## hydroxyl-covered monoclinic HfO2(-111) with OH densities of 2.3 nm⁻² (terminal) and 2.3 nm⁻² (bridging), Si atom (in C3H9Si; bonded to 3 C, and to O of the surface) of the adsorbed product of the step O-H* + SiMe3Cl → O-SiMe3* + HCl, adsorbate coverage of 0.76 per nm²
r2SCAN ΔSCF on r2SCAN+rVV10 geometries results
remark: not checked against measurements; the product may have lower forms
Si 2p3/2 photoelectron line shift in binding energy, with Si coordinated to 3 C and one Cl in TMCS vapor set to zero: -1.52 eV
initial-state part of the Si 2p3/2 shift (relative to Si bonded to 3 C and Cl in gaseous SiMe3Cl): -0.56 eV
final-state (screening) part of the Si 2p3/2 shift (relative to Si bonded to 3 C and Cl in gaseous SiMe3Cl): -0.96 eV

## thermal atomic layer deposition of Mo on the (110) face of molybdenum by alternating exposures to bis(η6-toluene)molybdenum(0) and H2, doses: 10 Pa for 2 s then 100 Pa for 10 s, with 5 s purges
a mean-field microkinetic model on optB88-vdW//rev-vdW-DF2 (worse than guessing on published processes) results
remark: this model missed its lab check; the model has no sink for the precursor's carbon, so any that stays limits growth; no growth of Mo, with solid MoC favoured; that may be false, as this functional puts deposition too far uphill
net Mo growth per cycle at 200 °C: 0.00 atoms/nm²
net Mo growth per cycle at 300 °C: 0.00 atoms/nm²

## β-Si3N4(10-10) with 3.0 HF/nm² adsorbed on the bare surface, 1.32 nm² surface cell
r2SCAN+rVV10 results
remark: a rebuilt layer, which a real surface needn't reach
change in the vacuum level from the unmodified surface, with potentials aligned deep in the slab: -0.28 eV

## SiHCl2* on Si-terminated CoSi2(111) precovered with 16.1 Si*/nm², surface cell area 1.12 nm²
rev-vdW-DF2 results
remark: this method missed its lab check on clean surfaces
formation energy (gas-phase references: HCl, SiH4, H2): -2.35 eV
change in adsorption energy relative to the clean surface (positive = weaker binding): 0.28 eV

## Zr3As2 (space group No. 62), r2SCAN-relaxed structure, b < c < a
r2SCAN with spin–orbit coupling + Boltzmann transport with a constant relaxation time results
remark: the same calculation in r2SCAN missed its lab check on Hall coefficients for a constant mean free path; a component's sign depends on the scattering that is assumed
295 K ordinary Hall coeff. (low field, B along a, − for electrons, + for holes): -7.68 ×10⁻¹⁰ m³/C
weak-field ordinary Hall coefficient at 295 K with the magnetic field along the b axis: -38.5 ×10⁻¹⁰ m³/C
low-field ordinary Hall coeff. (295 K, B ∥ c, n-type negative): 3.35 ×10⁻¹⁰ m³/C
direction-averaged initial slope dρ_H/dB of the ordinary Hall resistivity at 295 K (negative if electron-like): -14.3 ×10⁻¹⁰ m³/C

## gas-phase reaction HfClBr2⁻ → HfClBr + Br⁻
ωB97M-V//ωB97X-D3(BJ) results
remark: not checked against measurements; spin-contaminated
0 K dissociation energy: 2.41 eV

## clean Cu(111) surface, full inhibitor layer of pinacolborane (bound by HBpin → BC6H12O2* + ½ H2), grafting density 2.7 molecules/nm², 1.48 nm² simulation cell
RPBE//r2SCAN+rVV10 results
remark: r2SCAN+rVV10 missed its lab check on layers' densities and losses
mean energy of reaction per molecule: 1.15 eV
reaction energy for re-adsorption of the most weakly bound molecule: 1.82 eV

## the reactant complex of the gas-phase oxidative addition Co(CO)2(NO) + SiH2Cl2 → CoH(SiHCl2)(CO)2(NO), singlet
PBE0-D3(BJ)//ωB97X-D3(BJ) results
remark: not checked against measurements; spin-contaminated
H − H(separated reactants) at 298 K: -42.3 kJ/mol